First-principles data

DFT (r2SCAN) predicts that Mg2Y on GaN(000-1) has a specific interface energy γ_i of -0.10 J/m2.

DFT (r2SCAN) gives Cr3Si on ZnTe(001) a specific interface energy γ_i of 1.88 J/m2.

DFT (r2SCAN) gives Cr₃Ga on AlN(101̄0) a specific interface energy γ_i of 3.10 J/m2.

DFT (r2SCAN) predicts that Gd₃Si₅ on Si(001), with Te segregated at the interface has a specific interface energy γ_i of 0.92 J/m2.

DFT (r2SCAN) predicts that Tl on AlGaAs₂(001) has a specific interface energy γ_i of 0.69 J/m2.

DFT (r2SCAN) gives ScSi on Si(001) a specific interface energy γ_i of 1.07 J/m2.

DFT (r2SCAN) predicts that HfB₂ on Ge(111) has a specific interface energy γ_i of 2.02 J/m2.

DFT (r2SCAN) gives Al on BeTe(001) a specific interface energy γ_i of 0.70 J/m2.